Compound, System, Functional, Remark, ¹⁷O C_Q [MHz]
amorphous InGaZnO4 (cooled at 3 K/ps), "O atom (bonded to 1 In and 3 Zn at 1.98 to 2.06 Å), defect-free, quenched sample 2", HSE06 on r2SCAN geometries, such values missed their lab check; a learned potential made the glass, -2.94
amorphous InGaZnO_x (In/Ga/Zn molar ratio 1/2/1), "O atom (bonded to 1 In and 2 Ga; 2.43 Å from the defect) at interstitial H (charge -1; as H on metal; nearest metals Zn at 1.5 Å, Ga at 2.1 Å, In at 3.3 Å, Zn at 3.4 Å and Ga at 3.5 Å)", HSE06 on r2SCAN geometries, such values missed their lab check; a learned potential made the glass; usually not the lowest form at this charge; includes a lasting rearrangement of the glass, 5.94